DFT results

orthorhombic Fe5Ni (Cmmm) | MACE-MPA-0 (machine-learned potential) (remark: without LO-TO splitting) | top optical phonon: 250 cm-1
Mg2Pt3O8 (R-3m) | DFT (PBEsol) (remark: without LO-TO splitting) | top optical phonon: 616 cm-1
rhombohedral BaF4Sr (R-3m) | PET-MAD-S 1.6 (machine-learned potential) (remark: without LO-TO splitting) | top optical phonon: 305 cm-1
rhombohedral SSb2Te2 (R3m) | PBE+D3(BJ) (remark: without LO-TO splitting) | top optical phonon: 210 cm-1